Formula, Symmetry, Method, Remark, Enthalpy of formation [eV per atom]
ordered AlP0.5Sb0.5, F-43m, SevenNet-0 (machine-learned potential), -, -0.34
ordered Zr0.5Hf0.5C, P4/mmm, GGA-PBE, -, -0.96
In3GaH12, R-3m, GGA-PBEsol, -, 0.27
AlGaIn2S6, Cm, PBE+D3(BJ), doubtful: it includes the strain energy of another functional's geometry, -0.77
BaO6SrZr2, Fm-3m, SevenNet-0 (machine-learned potential), -, -3.24
Ta3V, Cmmm, PET-MAD-S 1.6 (machine-learned potential), -, 0.02
C3W4, R-3m, MACE-MPA-0 (machine-learned potential), -, 0.15
Al3Ga2InN6, Pm, revTPSS, doubtful: it includes the strain energy of another functional's geometry, -0.81
Co2PdSi6, Immm, GGA-PBEsol, -, -0.50
CoHo4Mg, F-43m, GGA-PBE, -, -0.16
MoN4Nb3, Pm-3m, revPBE, doubtful: it includes the strain energy of another functional's geometry, -0.62
Te5Tl2, I4/m, RPBE, -, -0.07